According to revTPSS, TiZrGeSi3 [C2] has a DOS near EF (about ±0.2 eV) of 0.359 states/eV per atom.
At the AM05 level, NiCoRu4Ta2 [P4/mmm] shows a DOS near EF (about ±0.2 eV) of 1.045 states/eV per atom.
According to optB88-vdW, GaTa2Se2 [R-3m] has a DOS near EF (about ±0.2 eV) of 0.449 states/eV per atom.
According to OFR2, Pb6PtSr [P4/mmm] has a DOS near EF (about ±0.2 eV) of 0.488 states/eV per atom.
According to BLYP, AlPd8 [C2/m] (on the lattice of Au8Al) (remark: doubtful) has a DOS near EF (about ±0.2 eV) of 1.268 states/eV per atom.
According to MS-PBEl, Mn2WB4 [Immm] (+4.5% biaxial strain in the (010) plane) has a DOS near EF (about ±0.2 eV) of 0.333 states/eV per atom, a spin polarisation of the electronic states near the Fermi level of -25.25 % and a largest single-site spin moment (m_max) of 2.122 μ_B.
At the r2SCAN level, Ti2Cr2N3 [I4/mmm] (+6.75% shear strain between [110] and [001]) shows a DOS near EF (about ±0.2 eV) of 0.598 states/eV per atom, an E_strain of 18.61 meV atom⁻¹ and a shearing stress of 9.062 GPa.
According to PBEsol, Ga3BN2Sb2 [Pm] has a DOS near EF (about ±0.2 eV) of 0.222 states/eV per atom.
According to mBEEF, LaCuCoP2 [I-4m2] (remark: doubtful: it relaxed to a cell whose proportions differ from the given one's by over 8%) has a DOS near EF (about ±0.2 eV) of 0.604 states/eV per atom.
At the PBEsol level, Al2NiRu [P4/mmm] (+3% biaxial strain in the (100) plane) shows a DOS near EF (about ±0.2 eV) of 0.267 states/eV per atom, an average vF of 5.619 10⁵ m/s, an E_strain of 25.36 meV atom⁻¹ and a mean in-plane stress σ∥ (positive = tensile) of 10.31 GPa.
According to PBEsol, NbV4Rh5 [P4/mmm] (+2.4% uniaxial strain along [100], other dimensions held) has a DOS near EF (about ±0.2 eV) of 1.120 states/eV per atom, an E_strain of 9.863 meV atom⁻¹ and a σ_uniaxial (tensile > 0) of 9.400 GPa.
At the r2SCAN level, GeCrF6 [R-3m] (on the lattice of GeWF6) shows a DOS near EF (about ±0.2 eV) of 0.341 states/eV per atom, a spin polarisation of the electronic states near the Fermi level of 100 % and a largest single-site spin moment (m_max) of 3.725 μ_B.
According to BEEF-vdW, AuSbSe [C2/m] (at 6 GPa) has a DOS near EF (about ±0.2 eV) of 0.289 states/eV per atom.
According to PBEsol, AgRu4Ir [P3m1] has a DOS near EF (about ±0.2 eV) of 0.865 states/eV per atom, a Hill-averaged shear modulus GH of 128.9 GPa, a modulus of elasticity (Hill average) of 335.8 GPa, an elastic stiffness c11 of 554.5 GPa, an elastic stiffness c12 of 183.3 GPa and an elastic stiffness c13 of 153.9 GPa.
At the r2SCAN level, AgOsTaO6 [P312] (-1% biaxial strain in the (0001) plane) shows a DOS near EF (about ±0.2 eV) of 0.246 states/eV per atom, a spin polarisation of the electronic states near the Fermi level of 99.86 %, a largest single-site spin moment (m_max) of 1.586 μ_B, an E_strain of 2.371 meV atom⁻¹ and a mean in-plane stress σ∥ (positive = tensile) of -2.785 GPa.
At the WC level, Co4FeNi5 [P4/mmm] shows a DOS near EF (about ±0.2 eV) of 1.396 states/eV per atom, a spin polarisation of the electronic states near the Fermi level of -77.92 % and a largest single-site spin moment (m_max) of 2.708 μ_B.